First-principles data

At the r2SCAN + T-matrix and Boltzmann transport level, a Sn dopant on a Si site (Sn_Si) in 4H-silicon carbide (4H, Si h-site, charge state 0, isotropic average) (remark: this method missed its lab check) shows a lattice thermal conductivity κL (300 K, 1e17 defects/cm³) of 424 W/(m·K), a phonon thermal conductivity at 300 K and a defect density of 1 × 10¹⁸ cm⁻³ of 396 W/(m·K), a κph (T = 300 K, n_def = 1 × 10¹⁹ cm⁻³) of 308 W/(m·K) and a phonon thermal conductivity at 300 K and a defect density of 1 × 10²⁰ cm⁻³ of 168 W/(m·K).